Simulation summary

Task: estimate the harmonic transition-state theory on rev-vdW-DF2 result for the surface reaction CH₃OH_ads → CH₂OH_ads + H_ads on Mo(110) with 1.8 × 10¹⁴ cm⁻² of preadsorbed CH₂CHCHCH₂ (supercell area of 1.12 nm²) (remark: this method missed its lab check on clean surfaces' barriers; the layer has a lower arrangement that the search missed; any barrier to entering the layer is left out).
Answer: decadic logarithm of the reactive sticking coefficient at 300 °C in the absence of blocking by the layer -3.6

Q: What does harmonic transition-state theory on optB88-vdW//rev-vdW-DF2 give for the elementary step (CH₃)₂NNH₂* ⟶ CH₃N(CH₂)NH₂* + H* on a Ru(0001) surface precovered with 2,3-dimethylbutadiene at 1.3 nm⁻² (1.59 nm² cell, dmbd: 2,3-dimethylbutadiene) (remark: the same calculation in rev-vdW-DF2 missed its lab check on clean surfaces' barriers; any barrier to entering the layer is left out; may be too fast, as any rise to the separated fragments isn't counted)?
A: The decadic logarithm of the reactive sticking coefficient at 300 °C in the absence of blocking by the layer is 0.0.

Q: What does harmonic transition-state theory on r2SCAN+rVV10//rev-vdW-DF2 give for the reaction Rh(EtCp)(chd)* → Rh(cyclo[CH2CHCHCHCHCH])(EtCp)* + H* on Rh(111) precovered with 7.6 O per nm² (1.57 nm² cell, chd: 1,3-cyclohexadiene) (remark: the same calculation in rev-vdW-DF2 missed its lab check on clean surfaces' barriers; the layer has a lower arrangement that the search missed; counts from the reactant's rearranged layer; the top may be too high, as its layer is in a higher form than the reactant's; the search may have missed a lower arrangement of the layer; any barrier to entering the layer is left out; the slab's lower magnetic state isn't used; may be too fast, as any rise to the separated fragments isn't counted)?
A: The decadic logarithm of the reactive sticking coefficient at 300 °C in the absence of blocking by the layer is 0.0.

Q: What does harmonic transition-state theory on rev-vdW-DF2 give for the reaction Ir(acac)3* → Ir(CH3C(O)CC(CH3)O)(acac)2* + H* on Ir(211) precovered with 5.5 H per nm² (1.82 nm² cell, acac: acetylacetonate) (remark: this method missed its lab check on clean surfaces' barriers; any barrier to entering the layer is left out; may be too fast, as any rise to the separated fragments isn't counted)?
A: The decadic logarithm of the reactive sticking coefficient at 300 °C in the absence of blocking by the layer is 0.0.